Compound  Space group  Case  Theory  Remark  Result
monoclinic HfO2  P21/c  Ba on Hf's site next to C on O's site  r²SCAN  the host may rearrange around Ba_Hf–C_O(+4); Ba_Hf–C_O(+4) may not be converged  metastable transition level above valence band (+5/+4) -0.56 eV; metastable transition level above valence band (+4/+3) 2.26 eV
sapphire (Al₂O₃)  -  La–Cl complex (La_Al–Cl_O)  HSE06  Cl_O–La_Al(-1) is lower with its parts further apart; the host may rearrange around Cl_O–La_Al(-1)  metastable transition level above valence band (0/-1) 7.65 eV; metastable transition level below conduction band (0/-1) 0.46 eV
β-Ga2O3  C2/m  vacancy of O next to a vacancy of O  r²SCAN  -  metastable transition level above valence band (+3/+2) 0.49 eV; metastable transition level above valence band (+2/+1) 2.48 eV; metastable transition level above valence band (+1/0) 1.53 eV
rhombohedral perovskite LaAlO₃  -  Sr–Sr complex (Sr_La–Sr_La)  HSE06  -  metastable transition level above valence band (0/-1) 0.47 eV; metastable transition level below conduction band (0/-1) 5.00 eV; metastable transition level above valence band (-1/-2) 0.38 eV; metastable transition level below conduction band (-1/-2) 5.08 eV